DFT results

## clean (110) facet of W, reaction HfCp(NMe2)3 → Hf(C5H5)(NMe2)2* + NMe2* (HfCp(NMe2)3 = (cyclopentadienyl)tris(dimethylamido)hafnium) at a full inhibitor layer of diethyl sulfide (bound by Et2S → C2H5S* + C2H5*; 2.7 per nm²), surface cell area 1.48 nm²
optB88-vdW//r2SCAN+rVV10 results
remark: not checked against measurements; a product has no bond to the surface, and might desorb; the inhibitors move aside, over an unknown barrier
ΔE_rxn (separated reactants → adsorbed products): 1.13 eV

## bond-breaking step that turns adsorbed H2O into adsorbed OH plus hydrogen adatom on Al/Ni-terminated NiAl(110)
optB88-vdW//rev-vdW-DF2 results
remark: not checked against measurements
ΔE of reaction with adsorbates at infinite separation: -0.51 eV

## elementary step Al(N(CH3)2)2(Me-amd)* → Al(N(CH3)2)(Me-amd)* + N(CH3)2* over IrAl(110) with mixed Al/Ir termination, Me-amd: N,N'-dimethylacetamidinate
r2SCAN+rVV10//rev-vdW-DF2 results
remark: this method puts whole depositions too far uphill
ΔE of reaction with adsorbates at infinite separation: -0.32 eV

## bond-breaking step that turns adsorbed SiCl3I into adsorbed SiCl3 plus iodine adatom on Ni/Si-terminated NiSi(111)
RPBE//rev-vdW-DF2 results
remark: not checked against measurements
ΔE of reaction with adsorbates at infinite separation: -1.45 eV

## MoO2(CH3)Br* dissociation into MoO2Br* and CH3* on Mo(110)
RPBE//rev-vdW-DF2 results
remark: this method puts whole depositions too far uphill
ΔE of reaction with adsorbates at infinite separation: -0.32 eV

## α-quartz SiO2(0001) with 9.7 geminal silanols per nm², etch step (*O)2SiF2 + HCl(g) + H2O(g) → (*O)SiClF2 + *OH + H2O(g) (HCl breaking the Si-O back bond, with H2O as the proton's relay), 1.44 nm² cell
HSE06-D3(BJ)//r2SCAN+rVV10 results
remark: not checked against measurements
net energy change from isolated reactants to isolated products: 0.66 eV
reaction energy ΔE at the most favourable site found (isolated reactants to isolated products): 0.21 eV
ΔE (separated reactants → adsorbed products): 0.10 eV

## the reaction Al(CH3CH(CH2)CH3)F* → Al(CH3CH(CH2)CH3)* + F* on Al/Co-terminated CoAl(110)
r2SCAN+rVV10//rev-vdW-DF2 results
remark: this method puts whole depositions too far uphill; the slab's lower magnetic state isn't used
ΔE of reaction with adsorbates at infinite separation: 0.38 eV

## reaction Cu(hfac)2* → Cu(hfac)* + hfac* on Al-terminated θ-CuAl2(001), hfac: hexafluoroacetylacetonate
RPBE//rev-vdW-DF2 results
remark: this method puts whole depositions too far uphill; the surface itself rearranges
ΔE of reaction with adsorbates at infinite separation: -1.08 eV

## elementary step Al(N(CH3)3)(ads) → Al(ads) + N(CH3)3(ads) on the mixed Al/Sc-terminated Al3Sc(111) surface
optB88-vdW//rev-vdW-DF2 results
remark: this method puts whole depositions too far uphill
ΔE of reaction with adsorbates at infinite separation: 0.01 eV

## OH-terminated amorphous TiO2 (4.1 OH nm⁻²), reaction O-H* + Hf(MeCp)2Me(OMe) → O-Hf(MeCp)2Me* + MeOH (Hf(MeCp)2Me(OMe) = methoxo(methyl)bis(methylcyclopentadienyl)hafnium), surface cell area 1.46 nm²
optB88-vdW//r2SCAN+rVV10 results
remark: not checked against measurements; one patch of a glass that a learned potential made
ΔE_rxn (separated reactants → adsorbed products): -1.62 eV
E(separated products) − E(separated reactants): -1.30 eV
ΔE_des (gaseous product): 0.31 eV

## NH* + O* → OH* + N* on the silicon-terminated (10-12) surface of TaSi2
rev-vdW-DF2 results
remark: not checked against measurements; the surface itself rearranges
ΔE of reaction with adsorbates at infinite separation: 0.95 eV

## the reaction SiClN(CH3)2* → SiN(CH3)2* + Cl* on Si-terminated tetragonal MoSi2(112)
optB88-vdW//rev-vdW-DF2 results
remark: not checked against measurements
ΔE of reaction with adsorbates at infinite separation: -0.08 eV

## conversion of adsorbed CHCHC(O)CHC and adsorbed oxygen into adsorbed CCHC(O)CHC and adsorbed OH on Ru(0001)
optB88-vdW//rev-vdW-DF2 results
remark: not checked against measurements
ΔE of reaction with adsorbates at infinite separation: 0.45 eV

## reaction Cu(cyclo[CH2CH2CHCHCH2CHCHCH])(hfac)* → Cu(hfac)* + cyclo[CH2CH2CHCHCH2CHCHCH]* on Cu(111), hfac: hexafluoroacetylacetonate
optB88-vdW//rev-vdW-DF2 results
remark: this method puts whole depositions too far uphill
ΔE of reaction with adsorbates at infinite separation: 0.22 eV

## Cl transfer from adsorbed cyclo[CH(SiCl3)CHCHCHCH] to the Si-terminated PtSi(011) surface (indexed with b < a < c) to form adsorbed cyclo[CH(SiCl2)CHCHCHCH]
r2SCAN+rVV10//rev-vdW-DF2 results
remark: not checked against measurements
ΔE of reaction with adsorbates at infinite separation: -1.11 eV

## amorphous WO3 with 4.1 OH per nm² (a model of tungsten's native oxide), reaction O-H* + Ru(EtCp)(NC4H4) → O-Ru(NC4H4)* + EtCpH (Ru(EtCp)(NC4H4) = (ethylcyclopentadienyl)(pyrrolyl)ruthenium), 1.46 nm² cell
HSE06-D3(BJ)//r2SCAN+rVV10 results
remark: not checked against measurements; one patch of a glass that a learned potential made
ΔE_rxn (separated reactants → adsorbed products): -0.22 eV
E(separated products) − E(separated reactants): 1.10 eV
ΔE_des (gaseous product): 1.32 eV

## amorphous Si3N4, surface groups: 4.3 NH2/nm² + 4.3 NH/nm², reaction N-[C3H7Cl2Si]* + Hf(NMe2)4 → N-Hf(NMe2)3* + [C3H7Cl2Si]NMe2 (Hf(NMe2)4 = tetrakis(dimethylamido)hafnium) at a full inhibitor layer of trichloro(propyl)silane (bound by Si(nPr)Cl3 + H* → SiC3H7Cl2* + HCl; 2.6 per nm²), less one molecule per cell,, surface cell area 1.16 nm²
rev-vdW-DF2//r2SCAN+rVV10 results
remark: not checked against measurements; its edge-sharing tetrahedra may be unusually reactive; one patch of a glass that a learned potential made; the separated products may be too high; the slab has a lower form
E(separated products) − E(separated reactants): 0.08 eV

## the reaction ScCp2Cl* + H* → ScCpCl* + CpH* on Sc/Si-terminated ScSi(010) (axes c < a < b)
RPBE//rev-vdW-DF2 results
remark: this method puts whole depositions too far uphill; the program warned about an electronic state
ΔE of reaction with adsorbates at infinite separation: 0.91 eV

## 7 at.% F-doped silica glass (SiOF) modeled as Si36F8O68, reaction Si-F + HBr → Si-Br + HF of one molecule with one Si-F bond, for a single site chosen for its low-energy transition state, bond length 1.58 Å, the Si under attack bound to 1 F and 3 O and the departing F to 1 Si
PBE0-D3(BJ) on r2SCAN+rVV10 geometries results
remark: the same calculation in r2SCAN+rVV10 missed its lab check on reaction energies; the glass is a bond-switching model
net reaction energy (zero at infinitely separated molecule and glass, byproduct evolved as free gas, exothermic negative): 0.37 eV

## otherwise clean 2×1-reconstructed Ge(001) with the first atom's dimer partner replaced by one C atom, reaction H* + H* → H2(g) (recombinative desorption) at neighbouring atoms of two dimers in one row (Ge-H and Ge-H), 2.56 nm² supercell
rev-vdW-DF2//r2SCAN+rVV10 results
remark: not checked against measurements; a structure isn't fully relaxed; its electronic state is in doubt
energy of reaction to the adsorbed products (desorption not included): 0.98 eV

## SiHN(CH3)2* → N(CH3)2* + SiH* on the Si-terminated TiSi(210) surface (b < c < a)
r2SCAN+rVV10//rev-vdW-DF2 results
remark: not checked against measurements
ΔE of reaction with adsorbates at infinite separation: 0.66 eV

## HfHN* → HfH* + N* on the Hf/N-terminated HfN(100) surface
r2SCAN+rVV10//rev-vdW-DF2 results
remark: this method puts whole depositions too far uphill; the program warned about an electronic state
ΔE of reaction with adsorbates at infinite separation: 2.81 eV

## cyclo[C(CCH)CCHCHCH]_ad + O_ad → cyclo[C(CCH)CCCHCH]_ad + OH_ad on the (211) surface of Ir
optB88-vdW//rev-vdW-DF2 results
remark: not checked against measurements
ΔE of reaction with adsorbates at infinite separation: 0.62 eV

## the reaction Ti(cyclo[CCHCHCHCH])(Cp)* → Ti(Cp)* + cyclo[CCHCHCHCH]* on Si-terminated C54-TiSi2(111)
r2SCAN+rVV10//rev-vdW-DF2 results
remark: this method puts whole depositions too far uphill; the surface itself rearranges
ΔE of reaction with adsorbates at infinite separation: 0.01 eV